Simulation summary

Compound, Space group, Functional, Remark, Result
CuAgCdSnS4, I-4, hybrid DFT (HSE06), -, mean electron mass 0.15 electron masses
RbPSSe2, Immm, hybrid DFT (HSE06), without LO-TO splitting, top optical phonon 532 cm⁻¹
zirconium hafnium boride ZrHf2B6, P6/mmm, PET-OMAD-S (machine-learned potential), -, energy of formation -1.1 eV per atom
Ag2GeMoN4, I-4, SOGGA, -, volume 13 Å³ per atom